Computed values

Task: estimate the PBE+D3(BJ) result for VSe2 [P-3m1].
Answer: density of states within about 0.4 eV of the Fermi energy 0.640 states/eV per atom and maximum atom-resolved spin moment 0.338 μ_B

Task: estimate the revPBE result for chromium niobium sulfide (CrNbS4) [No. 65] (non-spin-polarized).
Answer: density of states within about 0.4 eV of the Fermi energy 0.929 states/eV per atom and E − E(FM start) 696.7 meV per Cr atom

Task: estimate the BLYP result for lead tin mercury telluride (Pb2SnHgTe4) [No. 44] (remark: doubtful).
Answer: density of states within about 0.4 eV of the Fermi energy 0.255 states/eV per atom

Task: estimate the PBE+D3(BJ) result for CuHgS2 [P-6m2] (remark: doubtful).
Answer: density of states within about 0.4 eV of the Fermi energy 0.276 states/eV per atom

Task: estimate the BLYP result for intermetallic FePd2Pt [No. 69] (ferromagnetic (001) sheets with alternating magnetization).
Answer: density of states within about 0.4 eV of the Fermi energy 0.958 states/eV per atom and maximum atom-resolved spin moment 3.195 μ_B

Task: estimate the PBE result for intermetallic MnFe2CoNi8 [No. 123].
Answer: density of states within about 0.4 eV of the Fermi energy 0.902 states/eV per atom, electron spin polarization in an energy window around E_F -37.98 % and maximum atom-resolved spin moment 3.144 μ_B

Q: What does PBE give for RhCo2 [P-6m2] (-1% uniaxial strain along [0001])?
A: The density of states within about 0.4 eV of the Fermi energy is 1.134 states/eV per atom, the electron spin polarization in an energy window around E_F is -28.32 %, the maximum atom-resolved spin moment is 1.922 μ_B and the σ_uniaxial (tensile > 0) is -3.480 GPa.

Q: What does LDA give for cadmium oxide (CdO) [No. 225] (remark: doubtful)?
A: The density of states within about 0.4 eV of the Fermi energy is 0.054 states/eV per atom.

Task: estimate the revPBE result for ScMg2 [I41/amd].
Answer: density of states within about 0.4 eV of the Fermi energy 0.862 states/eV per atom

Q: What does PBE+D3 give for RbC8 [Fddd] (-2.25% uniaxial strain along [010]) (remark: doubtful)?
A: The density of states within about 0.4 eV of the Fermi energy is 0.182 states/eV per atom.

Task: estimate the PBEsol result for niobium titanium silicide (NbTi3Si8) [No. 25] (+2% [100] uniaxial strain) (remark: doubtful: the average over energy may be far from the value at the Fermi level itself, and can even change the other way).
Answer: density of states within about 0.4 eV of the Fermi energy 0.344 states/eV per atom

Task: estimate the PBE result for ordered Hf0.5Zr0.5Mn2 [No. 186] (non-spin-polarized).
Answer: density of states within about 0.4 eV of the Fermi energy 1.383 states/eV per atom and ΔE vs. FM start 12.23 meV per Mn atom

Q: What does PBEsol give for As1 Ga2 N1 [No. 8] (under biaxial strain of +0.5% in the (001) plane)?
A: The density of states within about 0.4 eV of the Fermi energy is 0.084 states/eV per atom, the elastic strain energy is 0.409 meV/atom and the ⟨σ_∥⟩ (tension positive) is 0.815 GPa.

Task: estimate the r2SCAN result for niobium tungsten molybdenum sulfide (NbW2MoS8) [No. 156] (under biaxial strain of -3% in the (0001) plane).
Answer: density of states within about 0.4 eV of the Fermi energy 0.185 states/eV per atom

Task: estimate the PBE result for Ge6 Pb1 Si4 Sn1 [No. 6] (under biaxial strain of -1.5% in the (010) plane).
Answer: density of states within about 0.4 eV of the Fermi energy 0.055 states/eV per atom, elastic strain energy 4.827 meV/atom and ⟨σ_∥⟩ (tension positive) -2.078 GPa

Q: What does r2SCAN+rVV10 give for TiNb3O8 [Immm] (-3% biaxial strain in the (001) plane, other dimensions held)?
A: The density of states within about 0.4 eV of the Fermi energy is 0.280 states/eV per atom.

Task: estimate the PBEsol result for intermetallic Ca3Au8 [No. 229] (at p = 1.5 GPa).
Answer: density of states within about 0.4 eV of the Fermi energy 0.411 states/eV per atom

Q: What does r2SCAN give for niobium molybdenum nitride (NbMo5N6) [No. 12] (+3% strain along the [001] axis, no transverse cell relaxation)?
A: The density of states within about 0.4 eV of the Fermi energy is 0.441 states/eV per atom, the elastic strain energy is 18.76 meV/atom and the σ_uniaxial (tensile > 0) is 19.13 GPa.

Task: estimate the PBEsol result for lithium manganese gallium oxide (Li2Mn3GaO8) [No. 166] (at p = 8 GPa).
Answer: density of states within about 0.4 eV of the Fermi energy 0.218 states/eV per atom, electron spin polarization in an energy window around E_F -98.86 % and maximum atom-resolved spin moment 2.484 μ_B

Task: estimate the PBEsol result for intermetallic Ta2NbAl9 [No. 69] (+1.6% [001] uniaxial strain).
Answer: density of states within about 0.4 eV of the Fermi energy 0.187 states/eV per atom, elastic strain energy 3.659 meV/atom and σ_uniaxial (tensile > 0) 4.527 GPa

Q: What does PBE give for niobium titanium oxide (NbTi3O8) [No. 12] (under biaxial strain of -2.4% in the (001) plane) (remark: doubtful: the average over energy may be far from the value at the Fermi level itself, and can even change the other way)?
A: The density of states within about 0.4 eV of the Fermi energy is 0.345 states/eV per atom.

Task: estimate the PBEsol result for intermetallic NdNiPdAl3 [No. 194] (remark: doubtful).
Answer: density of states within about 0.4 eV of the Fermi energy 1.426 states/eV per atom and electron spin polarization in an energy window around E_F 59.01 %

Task: estimate the LDA result for zirconium tungsten nitride (ZrWN2) [No. 156].
Answer: density of states within about 0.4 eV of the Fermi energy 0.370 states/eV per atom

Q: What does PBEsol give for Cl1 Mn1 O3 Sr2 [No. 129] (non-spin-polarized)?
A: The density of states within about 0.4 eV of the Fermi energy is 0.676 states/eV per atom and the ΔE vs. FM start is 1087 meV per Mn atom.

Q: What does PBE give for In2NAs [P3m1] (+1.5% biaxial strain in the (0001) plane)?
A: The density of states within about 0.4 eV of the Fermi energy is 0.144 states/eV per atom, the elastic strain energy is 3.093 meV/atom and the ⟨σ_∥⟩ (tension positive) is 1.613 GPa.

Task: estimate the r2SCAN+rVV10 result for AgAlTe2O8 [P2/c] (on the lattice of AgAlW2O8).
Answer: density of states within about 0.4 eV of the Fermi energy 0.239 states/eV per atom

Task: estimate the LDA result for TaW3O8 [Pmmm] (-1.5% biaxial strain in the (100) plane).
Answer: density of states within about 0.4 eV of the Fermi energy 0.409 states/eV per atom

Task: estimate the PBE+D3(BJ) result for Hf3Zr2S5Te5 [P3m1] (+1.5% biaxial strain in the (0001) plane, other dimensions held) (remark: doubtful).
Answer: density of states within about 0.4 eV of the Fermi energy 0.232 states/eV per atom

Q: What does SCAN give for HfTaSi [Pnma]?
A: The density of states within about 0.4 eV of the Fermi energy is 0.470 states/eV per atom.

Task: estimate the r2SCAN result for siderite (FeCO3) [No. 167] (ferromagnetic (0001) sheets with alternating magnetization).
Answer: density of states within about 0.4 eV of the Fermi energy 0.556 states/eV per atom and maximum atom-resolved spin moment 3.439 μ_B
Experiment gives FeCO3 (calcite type, R-3c) an ordered moment of 5 μB (for Fe, neutron diffraction).

Task: estimate the LDA result for ordered Si0.5Ge0.25Sn0.25 [No. 8] (-1% [100] uniaxial strain).
Answer: density of states within about 0.4 eV of the Fermi energy 0.112 states/eV per atom

Task: estimate the LDA result for As1 Cl1 Mn2 [No. 99] (+2.4% equibiaxial strain in (001), other strain components zero) (remark: doubtful).
Answer: density of states within about 0.4 eV of the Fermi energy 0.381 states/eV per atom